DFT results

the aqueous conversion of [MoO2(C6H5O2)2] (distorted octahedral, singlet, ligand bound by 2 phenolic O and 2 phenolic OH, protonated at coordinated phenolic O ×2) to [MoO2(C6H5O2)(C6H6O2)(OH)] (octahedral, singlet, ligand bound by 1 phenolic O and 2 phenolic OH, protonated at coordinated phenolic O ×2 and phenolic O), balanced by liquid water; ligand, in any protonation state: catecholate by r²SCAN-D4/SMD//B3LYP-D4 with no outer waters (remark: not checked against measurements) → standard Gibbs energy change at 25 °C 18.9 kJ/mol
aqueous conversion of [Bi(C2H3O2)(H2O)6]²⁺ (dodecahedral, singlet, ligand bound by 2 carboxyl O) to [Bi(C2H3O2)(H2O)7]²⁺ (square antiprismatic, singlet, ligand bound by 1 carboxyl O), balanced by liquid water; ligand, in any protonation state: acetate by r²SCAN-D4/SMD//B3LYP-D4 with no outer waters (remark: not checked against measurements) → standard Gibbs energy change at 25 °C 14.7 kJ/mol
aqueous conversion of [InF3(H2O)4] (pentagonal bipyramidal, singlet) to [InF3(H2O)2] (trigonal bipyramidal, singlet), stoichiometry completed with H₂O(l) by LC-ωPBE-D3(BJ)/SMD//B3LYP-D4 with no outer waters (remark: not checked against measurements) → standard Gibbs energy change at 25 °C -12.0 kJ/mol
aqueous conversion of [Ta(C4H3O6)(OH)3]⁻ (distorted octahedral, singlet, ligand bound by 1 alcohol O and 2 carboxyl O, protonated at alcohol O) to [Ta(C4H4O6)(OH)4]⁻ (octahedral, singlet, ligand bound by 1 alcohol O and 1 carboxyl O, protonated at alcohol O and carboxyl O), balanced by liquid water; ligand, in any protonation state: L-tartrate by ωB97M-V/SMD//B3LYP-D4 with no outer waters (remark: not checked against measurements) → standard Gibbs energy change at 25 °C 19.4 kJ/mol
aqueous conversion of [Ce(NH3)(H2O)8]³⁺ (tricapped trigonal prismatic, doublet) to [Ce(NH3)(H2O)7]³⁺ (square antiprismatic, doublet), stoichiometry completed with H₂O(l) by LC-ωPBE-D3(BJ)/SMD//B3LYP-D4 with no outer waters (remark: not checked against measurements) → standard Gibbs energy change at 25 °C -9.8 kJ/mol
the aqueous conversion of [Ni(NH3)3(OH)(H2O)2]⁺ (octahedral, triplet) to [Ni(NH3)3(OH)(H2O)]⁺ (square pyramidal, triplet), balanced by liquid water by LC-ωPBE-D3(BJ)/SMD//B3LYP-D4 with no outer waters (remark: not checked against measurements) → standard Gibbs energy change at 25 °C -4.0 kJ/mol
aqueous conversion of [TiO(C2H4NO2)(OH)2(H2O)]⁻ (distorted octahedral, singlet, ligand bound by 1 amine N and 1 carboxyl O) to [Ti(C2H4NO2)(OH)4]⁻ (octahedral, singlet, ligand bound by 1 amine N and 1 carboxyl O), balanced by liquid water; ligand, in any protonation state: glycinate by ωB97M-V/SMD//B3LYP-D4 with no outer waters (remark: not checked against measurements) → standard Gibbs energy change at 25 °C 1.2 kJ/mol
aqueous conversion of [Hf(CH4N2O)(OH)4(H2O)] (octahedral, singlet, ligand bound by 1 carbonyl O) to [Hf(CH4N2O)(OH)4(H2O)2] (pentagonal bipyramidal, singlet, ligand bound by 1 carbonyl O), balanced by liquid water; ligand, in any protonation state: urea by PBE0-D3(BJ)/SMD//B3LYP-D4 with no outer waters (remark: not checked against measurements) → standard Gibbs energy change at 25 °C 42.0 kJ/mol
the aqueous conversion of [NiF3(H2O)3] (octahedral, doublet) to [NiF3(H2O)3] (octahedral, quartet) by r²SCAN-D4/SMD//B3LYP-D4 with no outer waters (remark: not checked against measurements) → standard Gibbs energy change at 25 °C 23.1 kJ/mol
aqueous conversion of [CoCl(H2O)5]⁺ (octahedral, quartet) to [CoCl(H2O)4]⁺ (trigonal bipyramidal, quartet), stoichiometry completed with H₂O(l) by PBE0-D3(BJ)/SMD//B3LYP-D4 with no outer waters (remark: not checked against measurements) → standard Gibbs energy change at 25 °C 8.6 kJ/mol
aqueous conversion of [Ti(H3SiO4)(OH)5]²⁻ (octahedral, singlet, ligand bound by 1 O, protonated at O ×3) to [TiO(H2SiO4)(OH)2]²⁻ (tetrahedral, singlet, ligand bound by 1 O, protonated at O ×2), balanced by liquid water; ligand, in any protonation state: silicate by PBE0-D3(BJ)/SMD//B3LYP-D4 with no outer waters (remark: not checked against measurements) → standard Gibbs energy change at 25 °C -15.8 kJ/mol
aqueous process yielding the trigonal-bipyramidal anion [SnCl(OH)$_4$]⁻ from the octahedral anion [SnCl(OH)$_4$(H$_2$O)]⁻ (singlet reactant and product), stoichiometry completed with H₂O(l) by LC-ωPBE-D3(BJ)/SMD//B3LYP-D4 with no outer waters (remark: not checked against measurements) → standard Gibbs energy change at 25 °C -10.5 kJ/mol
aqueous conversion of [Mg(C3H2O4)(H2O)4] (octahedral, singlet, ligand bound by 2 carboxyl O) to [Mg(C3H2O4)(H2O)5] (octahedral, singlet, ligand bound by 1 carboxyl O), balanced by liquid water; ligand, in any protonation state: malonate by PBE0-D3(BJ)/SMD//B3LYP-D4 with no outer waters (remark: not checked against measurements) → standard Gibbs energy change at 25 °C 20.9 kJ/mol
aqueous conversion of [MoOF2(OH)3]²⁻ (octahedral, doublet) to [MoO2F2(OH)]²⁻ (trigonal bipyramidal, doublet), stoichiometry completed with H₂O(l) by LC-ωPBE-D3(BJ)/SMD//B3LYP-D4 with no outer waters (remark: not checked against measurements) → standard Gibbs energy change at 25 °C 4.3 kJ/mol
the aqueous conversion of [Hg(NH3)(H2O)5]²⁺ (distorted octahedral, singlet) to [Hg(NH3)(H2O)4]²⁺ (trigonal bipyramidal, singlet), balanced by liquid water by PBE0-D3(BJ)/SMD//B3LYP-D4 with no outer waters (remark: not checked against measurements) → standard Gibbs energy change at 25 °C -0.1 kJ/mol
aqueous conversion of [TiO(C2H4NO2)(OH)3(H2O)]²⁻ (octahedral, singlet, ligand bound by 1 amine N) to [TiO(C2H4NO2)(OH)3]²⁻ (octahedral, singlet, ligand bound by 1 amine N and 1 carboxyl O), balanced by liquid water; ligand, in any protonation state: glycinate by ωB97M-V/SMD//B3LYP-D4 with 12 explicit outer waters and a learned potential's vibrations (remark: not checked against measurements; unsure by about 10 kJ/mol) → standard Gibbs energy change at 25 °C 4.0 kJ/mol
aqueous conversion of [Mn(H3SiO4)(H2O)5]⁺ (octahedral, sextet, ligand bound by 1 O, protonated at O ×3) to [Mn(H3SiO4)(H2O)4]⁺ (trigonal bipyramidal, sextet, ligand bound by 1 O, protonated at O ×3), balanced by liquid water; ligand, in any protonation state: silicate by PBE0-D3(BJ)/SMD//B3LYP-D4 with no outer waters (remark: not checked against measurements) → standard Gibbs energy change at 25 °C 2.2 kJ/mol
aqueous conversion of [CoF4(H2O)2]⁻ (octahedral, singlet) to [CoF4(H2O)]⁻ (trigonal bipyramidal, quintet), stoichiometry completed with H₂O(l) by ωB97M-V/SMD//B3LYP-D4 with no outer waters (remark: not checked against measurements) → standard Gibbs energy change at 25 °C -10.2 kJ/mol
aqueous conversion of [Hg(C2H3N3)(H2O)5]²⁺ (octahedral, singlet, ligand bound by 1 ring N, protonated at ring N) to [Hg(C2H3N3)(H2O)4]²⁺ (trigonal bipyramidal, singlet, ligand bound by 1 ring N, protonated at ring N), balanced by liquid water; ligand, in any protonation state: 1,2,4-triazole by LC-ωPBE-D3(BJ)/SMD//B3LYP-D4 with no outer waters (remark: not checked against measurements) → standard Gibbs energy change at 25 °C -5.4 kJ/mol
aqueous conversion of [Ce(HO2)(H2O)6]²⁺ (distorted square antiprismatic, doublet, ligand bound by 1 O and 1 OH, protonated at coordinated O) to [Ce(HO2)(H2O)5]²⁺ (capped trigonal prismatic, doublet, ligand bound by 1 O and 1 OH, protonated at coordinated O), balanced by liquid water; ligand, in any protonation state: peroxide by PBE0-D3(BJ)/SMD//B3LYP-D4 with no outer waters (remark: not checked against measurements) → standard Gibbs energy change at 25 °C 4.3 kJ/mol
aqueous conversion of [Zn(C4H5NO4)(H2O)3] (octahedral, singlet, ligand bound by 1 amine N and 2 carboxyl O) to [Zn(C4H5NO4)(H2O)2] (square pyramidal, singlet, ligand bound by 1 amine N and 2 carboxyl O), balanced by liquid water; ligand, in any protonation state: L-aspartate by r²SCAN-D4/SMD//B3LYP-D4 with no outer waters (remark: not checked against measurements) → standard Gibbs energy change at 25 °C 9.7 kJ/mol
aqueous conversion of [Zn(HO2)(OH)(H2O)3] (trigonal bipyramidal, singlet, ligand bound by 1 O, protonated at O) to [Zn(HO2)(OH)(H2O)4] (octahedral, singlet, ligand bound by 1 O, protonated at O), balanced by liquid water; ligand, in any protonation state: peroxide by ωB97M-V/SMD//B3LYP-D4 with 12 explicit outer waters and a learned potential's vibrations (remark: not checked against measurements; unsure by about 10 kJ/mol) → standard Gibbs energy change at 25 °C 8.0 kJ/mol
aqueous conversion of [CrO2(O2)(OH)]⁻ (roughly trigonal bipyramidal, singlet, ligand bound by 2 O) to [CrO3(HO2)]⁻ (tetrahedral, singlet, ligand bound by 1 O, protonated at O), balanced by liquid water; ligand, in any protonation state: peroxide by r²SCAN-D4/SMD//B3LYP-D4 with no outer waters (remark: not checked against measurements) → standard Gibbs energy change at 25 °C 11.5 kJ/mol
the aqueous conversion of [CeF3(H2O)5]⁺ (dodecahedral, singlet) to [CeF3(H2O)4]⁺ (pentagonal bipyramidal, singlet), balanced by liquid water by LC-ωPBE-D3(BJ)/SMD//B3LYP-D4 with no outer waters (remark: not checked against measurements) → standard Gibbs energy change at 25 °C -7.8 kJ/mol
aqueous conversion of [Al(C6H5O7)(OH)(H2O)2]⁻ (octahedral, singlet, ligand bound by 1 alcohol OH and 2 carboxyl O, protonated at coordinated alcohol O) to [Al(C6H5O7)(OH)(H2O)]⁻ (trigonal bipyramidal, singlet, ligand bound by 1 alcohol O and 2 carboxyl O, protonated at carboxyl O), balanced by liquid water; ligand, in any protonation state: citrate by PBE0-D3(BJ)/SMD//B3LYP-D4 with no outer waters (remark: not checked against measurements) → standard Gibbs energy change at 25 °C 3.0 kJ/mol
aqueous conversion of [TiO(HPO4)(H2O)4] (distorted octahedral, singlet, ligand bound by 1 phosphoryl O, protonated at phosphoryl O) to [Ti(H2PO4)(OH)3(H2O)2] (octahedral, singlet, ligand bound by 1 phosphoryl O, protonated at phosphoryl O ×2), balanced by liquid water; ligand, in any protonation state: phosphate by ωB97M-V/SMD//B3LYP-D4 with no outer waters (remark: not checked against measurements) → standard Gibbs energy change at 25 °C -3.3 kJ/mol
aqueous conversion of [Ge(OH)2(H2O)] (trigonal pyramidal, singlet) to [Ge(OH)2] (bent, singlet), stoichiometry completed with H₂O(l) by r²SCAN-D4/SMD//B3LYP-D4 with no outer waters (remark: not checked against measurements) → standard Gibbs energy change at 25 °C 7.5 kJ/mol
the aqueous conversion of [NbOF4(H2O)]⁻ (distorted octahedral, singlet) to [NbOF4]⁻ (square pyramidal, singlet), balanced by liquid water by PBE0-D3(BJ)/SMD//B3LYP-D4 with no outer waters (remark: not checked against measurements) → standard Gibbs energy change at 25 °C 3.1 kJ/mol
the aqueous conversion of [CoCl3(H2O)3]⁻ (distorted octahedral, quartet) to [CoCl3(H2O)]⁻ (tetrahedral, quartet), balanced by liquid water by PBE0-D3(BJ)/SMD//B3LYP-D4 with no outer waters (remark: not checked against measurements) → standard Gibbs energy change at 25 °C -34.1 kJ/mol
the aqueous conversion of [Zn(NO2)(H2O)4]⁺ (distorted octahedral, singlet, ligand bound by 2 O) to [Zn(NO2)(H2O)3]⁺ (trigonal bipyramidal, singlet, ligand bound by 2 O), balanced by liquid water; ligand, in any protonation state: nitrite by LC-ωPBE-D3(BJ)/SMD//B3LYP-D4 with no outer waters (remark: not checked against measurements) → standard Gibbs energy change at 25 °C 5.3 kJ/mol
aqueous conversion of [YF2(OH)(H2O)4] (capped octahedral, singlet) to [YF2(OH)(H2O)2] (trigonal bipyramidal, singlet), stoichiometry completed with H₂O(l) by PBE0-D3(BJ)/SMD//B3LYP-D4 with no outer waters (remark: not checked against measurements) → standard Gibbs energy change at 25 °C -2.0 kJ/mol
the aqueous conversion of [Co(SO4)(OH)(H2O)4]⁻ (octahedral, quartet, ligand bound by 1 sulfuryl O) to [Co(SO4)(OH)(H2O)2]⁻ (tetrahedral, quartet, ligand bound by 1 sulfuryl O), balanced by liquid water; ligand, in any protonation state: sulfate by PBE0-D3(BJ)/SMD//B3LYP-D4 with no outer waters (remark: not checked against measurements) → standard Gibbs energy change at 25 °C -4.0 kJ/mol